First-principles data

formula; space group; case; functional; result
Hf3AlN; Cmcm, No. 63; -; LDA; density of states within about 0.4 eV of the Fermi level 0.529 states/eV per atom
4H-SnS2; -; Bi at the S position (Bi_{S}) (site 2 of 2), 1 in 16; r2SCAN+D3(BJ); substitution energy 2.3 eV
Ba2Ag2Al2GaSn3; C2, No. 5; -; r²SCAN; "density 6.183 g/cm³; mean distance to the nearest neighbour 2.880 Å; lattice constant a 6.705 Å; lattice constant b 11.58 Å; lattice constant c 6.713 Å; β of the conventional cell 90.95 °"
NpB2C; R-3m; neutral C-on-B antisite, 24-atom cell; PBEsol; largest shift of a host atom 0.115 Å